Calculated properties

| Formula | Case | Theory | Remark | Result |
|---|---|---|---|---|
| bridgmanite (MgSiO3) | silicon interstitial | DD-RSH-CAM | further charges may be stable | (4+/2+) defect level above the top of the valence band 4.50 eV; (4+/2+) defect level below the bottom of the conduction band 5.37 eV; (2+/0) defect level above the top of the valence band 7.26 eV; (2+/0) defect level below the bottom of the conduction band 2.62 eV |
| zircon (ZrSiO4) | complex of yttrium incorporated on the zirconium sublattice and phosphorus incorporated on the silicon sublattice | PBE0 | - | (+/0) defect level above the top of the valence band 0.42 eV; (0/2-) defect level above the top of the valence band 6.25 eV |